Computed values

monoclinic ordered PdTe1.5Se0.5 (space group P21), neutral tellurium interstitial, relative to the pure elements, supercell of 24 atoms
functional: vdW-DF3-opt2
remark: doubtful: it includes the strain energy of another functional's geometry
defect formation energy: 2.68 eV

tetragonal Sc4TiIr5 (space group P4/mmm), (110) facet, 8.7 Å thick layer
functional: DFT-LDA
theoretical bandgap energy: 0.00 eV

trigonal NbW2 (space group P-3m1), neutral tungsten-on-niobium antisite, supercell size: 36 atoms
functional: r²SCAN
DOS within ~0.4 eV of EF: 0.445 states/eV per atom

rhombohedral MgHfAs2 (space group R3m), (11-20) facet, 3.8 Å thick layer
functional: r²SCAN
electron affinity (EA): 4.38 eV

monoclinic ScIn2GaAl3N7 (space group Cm)
functional: MACE-MPA-0 (machine-learned potential)
Voigt–Reuss–Hill shear modulus: 70.66 GPa
Young's modulus E in the Hill approximation: 183.6 GPa
highest zone-center phonon frequency of the computed cell: 727.2 1/cm
ScGa3Al3N7–ScIn3Al3N7 mixing energy (Cm endmembers as reference): 1.876 meV/atom
isotropic Poisson ratio (VRH): 0.299
speed of sound (longitudinal, polycrystalline): 7.089 km/s

monoclinic In2Te (space group C2/m), (001) facet, 12.4 Å thick layer
functional: mBEEF
remark: doubtful: it includes the strain energy of another functional's geometry
E_surf: -0.16 J/m^2

tetragonal RhNi (space group I41/amd), neutral hydrogen interstitial, supercell size: 36 atoms
functional: GGA-PBEsol
DOS within ~0.4 eV of EF: 1.575 states/eV per atom

Sr2CrN3 (space group P-1), Ba substituting for Sr (site 1 of 2), 1 in 12
functional: HSE
theoretical width of the largest electronic gap close to EF: 1.950 eV
theoretical highest occupied to lowest unoccupied eigenvalue gap: 1.950 eV

M-type yttrium orthotantalate, substitutional iron on the tantalum site, 1/4 substitution
functional: MS2
theoretical highest occupied to lowest unoccupied eigenvalue gap: 1.349 eV

2H Cu3Al martensite
functional: vdW-DF3-opt1
DOS within ~0.4 eV of EF: 0.306 states/eV per atom

hexagonal La3Rh2CuIn3 (space group P-62m), (10-10) facet, 6.5 Å thick layer
functional: HSE
DOS within ~0.2 eV of EF: 0.508 states/eV per atom

triclinic In6HgTe4 (space group P-1), (110) facet, 12.1 Å thick layer
functional: MS-PBEl
remark: doubtful: it includes the strain energy of another functional's geometry
E_surf: 0.16 J/m^2

tetragonal Y5SnSi2 (space group I4/mcm), neutral silicon monovacancy, supercell size: 32 atoms
functional: GGA-PBEsol
remark: doubtful: it relaxed to a cell whose proportions differ from the given one's by over 8%
DOS within ~0.4 eV of EF: 1.145 states/eV per atom

Fe2Pd3Ni (space group C2/m), (100) surface, 11.8 Å film
functional: HSE
theoretical bandgap energy: 0.00 eV

tetragonal Y2RuNi (space group P4/mmm), substitutional hafnium on the yttrium site, 1/16 substitution
functional: r2SCAN+SOC
DOS within ~0.4 eV of EF: 0.465 states/eV per atom

tetragonal KTlCl4 (space group I41/a), (001) facet, 11.3 Å thick layer
functional: DFT-LDA
remark: doubtful: it includes the strain energy of another functional's geometry
E_surf: 0.15 J/m^2

SrMgPd2 (space group R-3m), (11-20) surface, 6.8 Å film
functional: HSE
theoretical bandgap energy: 0.00 eV

tetragonal AlPt13Pd2 (space group P4/mmm), far configuration
functional: BEEF-vdW
remark: doubtful: it includes the strain energy of another functional's geometry
binding energy Eb of the defect pair (negative for attraction): 0.135 eV

orthorhombic Mo4NiCuAl10 (space group Pmmm), substitutional tin on the aluminum site (next to 6 Al, 2 Cu and 4 Mo), 1/20 substitution
functional: r2SCAN+rVV10
remark: doubtful: it includes the strain energy of another functional's geometry
ΔE_sub: 0.89 eV

tetragonal Fe9Co2Pt (space group P4/mmm), neutral cobalt monovacancy, relative to the pure elements, supercell of 24 atoms
functional: r²SCAN
defect formation energy: 2.46 eV

tetragonal Hf2Ta3Nb2C7 (space group I4mm), substitutional boron on the carbon site (site 6 of 7), 7.14% B substitution
functional: HSE
DOS within ~0.4 eV of EF: 0.236 states/eV per atom

BiSb5Se2Te7 (space group P3m1), S substituting for Se (3-fold site), 1 in 6
functional: rVV10
theoretical highest occupied to lowest unoccupied eigenvalue gap: 0.061 eV

monoclinic aluminium thiophosphate (space group C2/m)
functional: HSE06+D3
length of lattice vector a: 10.82 Å
unit-cell edge length b: 7.311 Å
lattice constant c: 6.330 Å
D_calc: 2.471 g/cm3
average nearest-neighbor distance: 2.088 Å
cell angle beta (conventional cell): 91.19 °

monoclinic ordered Ge3.5Si1.5C2 (space group Cm), neutral germanium-on-silicon antisite (next to 3 Ge and 1 Si), supercell size: 42 atoms
functional: r²SCAN
mean radial displacement of the defect's first coordination shell (positive outward): 0.037 Å
maximum change in position of a host atom: 0.039 Å

MoTe2 (space group P63mc), sheet, 2 layers
functional: r2SCAN+rVV10
energy of cleavage: 0.37 J/m^2

tetragonal La8Zn (space group I4/mmm), (110) facet, 22.6 Å thick layer
functional: r²SCAN
average nearest-neighbor distance: 3.298 Å
vertical distance between the film's topmost and bottommost nuclei: 20.01 Å
min. internuclear distance: 3.078 Å

monoclinic Ba2SiSe5 (space group Cm)
functional: HISS
theoretical width of the largest electronic gap close to EF: 2.262 eV
theoretical highest occupied to lowest unoccupied eigenvalue gap: 2.262 eV

monoclinic In3Ga3SSe5 (space group Cm), isolated sheet, 1 layer thick
functional: r2SCAN+rVV10
remark: doubtful
electron affinity (EA): 4.07 eV

tetragonal WPt14Pd (space group P4/mmm), neutral palladium-on-platinum antisite (site 3 of 5), relative to the pure elements, supercell of 32 atoms
functional: r2SCAN+SOC
defect formation energy: -0.07 eV

Fe5Ni6Ge, (001) film, about 10 Å thick (on the ordered crystal's own axes), with Mn for the outermost Fe
functional: GGA-PBEsol
average nearest-neighbor distance: 2.444 Å
thickness t measured between outermost atomic centres: 9.247 Å
substituent–host NN distance in the slab: 2.497 Å

hexagonal Ti5In3 (space group P63/mcm), substitutional aluminum on the indium site, 1/12 substitution
functional: MACE-MPA-0 (machine-learned potential)
ΔE_sub: -0.59 eV

monoclinic ordered Mg0.75Zn0.25Pt (space group C2/m), substitutional indium on the magnesium site (next to 8 Pt and 4 Zn), 1/12 substitution
functional: GGA-PBEsol
ΔE_sub: 0.79 eV